First-principles data

## SbS3F5 in C2, no. 5
r2SCAN+D4 results
average volume per atom: 19.4 Å³/atom

## Rb2SiH6 in Fm-3m, no. 225
hybrid DFT (HSE06) results
calculated energy band gap: 3.17 eV